Simulation summary

According to r²SCAN-D4/SMD//B3LYP-D4, aqueous-phase scission of the silicon–oxygen bond in Si(OH)$_{3}$-OSi(OH)$_{3}$ (a molecular model for SiO$_{2}$) by the HF$_{2}$⁻ ion (1 M etchant, 2 more waters treated explicitly, associative channel) (remark: this method missed its lab check) has a complexation free energy at 25 °C (reactant complex minus separated reactants) of -21.0 kJ/mol, a first transition-state free energy referenced to the reactants at infinite separation (silicon–fluorine bond formation, 25 °C) of 25.9 kJ/mol, a G$_{rel}$ of the intermediate (adduct, 25 °C, separated reactants as reference) of 8.6 kJ/mol, a ΔG‡ of the second TS (Si–O scission with H transfer, 25 °C) measured from the separated reactants of 18.7 kJ/mol and a Gibbs free energy change from the separated reactants to the product complex at 25 °C of -15.0 kJ/mol.
At the PBE0-D3(BJ)/SMD//B3LYP-D4 level, the Si–O bond-breaking step in the wet etching of SiO$_{2}$ (modeled by the Si(OSiH$_{3}$)F$_{2}$-OSiH$_{3}$ cluster) by aqueous HF with H$_{3}$PO$_{4}$ (microsolvated by 3 additional H2O, c(preassociated etchant) = 1 mol/L, associative path) (remark: this method missed its lab check) shows a complexation free energy at 25 °C (reactant complex minus separated reactants) of 34.5 kJ/mol, a first transition-state free energy referenced to the reactants at infinite separation (silicon–fluorine bond formation, 25 °C) of 57.3 kJ/mol, a G(first intermediate, adduct) − G(separated reactants) at 25 °C of 29.6 kJ/mol, a Gibbs free energy of the second intermediate (adduct) relative to the separated reactants at 25 °C of 40.0 kJ/mol, a free energy of the third transition state (Si-O bond breaking) with respect to the isolated reactants at 25 °C of 50.6 kJ/mol and a Gibbs free energy change from the separated reactants to the product complex at 25 °C of 35.8 kJ/mol.
At the DLPNO-CCSD(T)/CBS//B3LYP-D4 plus ωB97M-V/SMD solvation level, aqueous Ge-H bond hydrolysis in GeH(GeH$_{3}$)$_{2}$-H (a Ge model cluster) (no further explicit waters, etchant at 1 mol/L, direct path with no adduct) (remark: this method missed its lab check) shows a complexation free energy at 25 °C (reactant complex minus separated reactants) of 12.8 kJ/mol, a ΔG‡ vs. separated reactants (Ge–O formation, Ge–H cleavage, H transfer, 25 °C) of 229.9 kJ/mol and a Gibbs free energy change from the separated reactants to the product complex at 25 °C of 22.3 kJ/mol.
According to r²SCAN-D4/SMD//B3LYP-D4, aqueous Ge–H oxidation of germanium, modeled as a GeH(GeH$_{3}$)(OH)-H cluster, with peracetic acid as the oxidant (concerted oxidation with 3 additional explicit waters, etchant concentration 1 mol L⁻¹) (remark: this method missed its lab check) has a complexation free energy at 25 °C (reactant complex minus separated reactants) of 15.4 kJ/mol, a relative Gibbs free energy of the TS (separated reactants = 0, 25 °C, forms Ge-O and H-O, breaks Ge-H and O-O, transfers 2 H) of 59.1 kJ/mol and a Gibbs free energy change from the separated reactants to the product complex at 25 °C of -358.9 kJ/mol.